Simulation summary

With DFT (r2SCAN), we obtain for an In atom (bonded to 5 O; 3.79 Å from the defect) at interstitial H (charge -1; as H on metal; nearest metals In at 1.7 Å, In at 3.0 Å, Ga at 3.2 Å, In at 3.3 Å and Zn at 3.6 Å) in amorphous InGaZnO4 of low density (4.75 g/cm³) (remark: such values missed their lab check, which had only other elements; a learned potential made the glass; usually not the lowest form at this charge) a C_Q(¹¹⁵In) of 69 MHz and an electric-field-gradient (EFG) asymmetry η of 0.69.

Calculations on an In atom (bonded to 5 O at 2.03 to 2.40 Å) in In2O3 (amorphous) (non-defective cell, melt-quench realization 4) with HSE06 on r²SCAN geometries (remark: such values missed their lab check, which had only other elements; a learned potential made the glass; the sign means little, as η is near 1) yield a C_Q(¹¹⁵In) of -328 MHz.

Calculations on an In atom (bonded to 5 O; to 6 O without the defect; 3.63 Å from the defect) at interstitial H (charge -1; as H on metal; nearest metals In at 1.7 Å, In at 2.2 Å, Zn at 2.3 Å, Zn at 3.4 Å and In at 3.5 Å) in amorphous In-Ga-Zn oxide (In:Ga:Zn = 10:1:1) with LAK on r²SCAN geometries (remark: such values missed their lab check, which had only other elements; a learned potential made the glass; usually not the lowest form at this charge; includes a lasting rearrangement of the glass) yield a C_Q(¹¹⁵In) of 225 MHz.

Calculations on an In atom (bonded to 5 O; 3.33 Å from the defect) at an O vacancy (charge +2; the missing O was bonded to 1 In, 1 Ga and 2 Zn; nearest metals Zn at 2.0 Å, Zn at 2.3 Å, In at 2.6 Å, Ga at 2.6 Å and In at 3.3 Å) in amorphous InGaZnO_x (In/Ga/Zn molar ratio 3/1/2) with DFT (r2SCAN) (remark: such values missed their lab check, which had only other elements; a learned potential made the glass) yield a C_Q(¹¹⁵In) of 251 MHz and an electric-field-gradient (EFG) asymmetry η of 0.82.

Calculations on an In atom (bonded to 6 O at 2.08 to 2.49 Å) in amorphous InGaZnO_x (In/Ga/Zn molar ratio 2/1/2) (non-defective cell, melt-quench realization 2) with HSE06 on r²SCAN geometries (remark: such values missed their lab check, which had only other elements; a learned potential made the glass) yield a C_Q(¹¹⁵In) of 281 MHz.

Calculations on an In atom (bonded to 5 O; to 6 O without the defect; 3.99 Å from the defect) at an O vacancy holding one H (charge +1; as H on metal; the missing O was bonded to 1 In and 2 Ga; nearest metals Ga at 1.7 Å, In at 2.2 Å, Ga at 2.4 Å, Ga at 2.7 Å and Ga at 3.5 Å) in amorphous indium gallium oxide with an atomic In:Ga ratio of 3:1 with HSE06 on r²SCAN geometries (remark: such values missed their lab check, which had only other elements; a learned potential made the glass) yield a C_Q(¹¹⁵In) of 213 MHz.

With DFT (r2SCAN), we obtain for an In atom (bonded to 6 O at 2.08 to 2.31 Å) in amorphous InGaZnO_x (In/Ga/Zn molar ratio 2/1/1) (non-defective cell, melt-quench realization 3) (remark: such values missed their lab check, which had only other elements; a learned potential made the glass) a C_Q(¹¹⁵In) of 139 MHz and an electric-field-gradient (EFG) asymmetry η of 0.78.